Calculated properties

With r2SCAN, we obtain for ScO$_{2}$ in No. 12 (uniaxial ε_[100] = +3%, ε$_{⊥}$ = 0) a min. optical phonon freq. at Γ (imag. as negative) of 196.1 cm^-1.

With TPSS, we obtain for NbMo$_{3}$Se$_{2}$Te$_{6}$ in No. 156 (remark: doubtful: it includes the strain energy of another functional's geometry) a ΔH$_{f}$ of -0.4 eV atom⁻¹.

Calculations on La$_{2}$CuAsS$_{5}$ in No. 46 with HSE06 yield a ΔH$_{f}$ of -1.5 eV atom⁻¹.

Calculations on ZrRuFeSi in No. 216 with AM05 yield a min. optical phonon freq. at Γ (imag. as negative) of 240.3 cm^-1.

Calculations on Hf$_{3}$Se$_{2}$ in No. 139 (+1% uniaxial strain parallel to [110]) with HSE06+D3(BJ) (remark: without LO-TO splitting) yield a highest Γ-point phonon frequency of 218 cm^-1.

With HSE06, we obtain for Ti3VC2Si2 in P3m1 an average DOS within approximately ±0.2 eV of the Fermi level of 0.447 states/eV per atom.

With LDA, we obtain for ordered CuIn$_{0.5}$Al$_{0.5}$S$_{1.5}$Se$_{0.5}$ in No. 1 an average electron effective mass of 0.12 mₑ.

With MEAM (force field), we obtain for Pd3Cu5 in Cmmm (+0.8% uniaxial strain along [001]) a strain energy of 0.175 meV atom⁻¹ and a uniaxial stress σ (positive in tension) of 0.576 GPa.